DFT results

DFT-PBEsol run on CuZn3S4 (space group P-43m, #215) finished: volume = 18.6 Å³ per atom
DFT-PBEsol run on Zn2Ru4HfGe (space group P4/mmm, #123) finished: volume = 14.0 Å³ per atom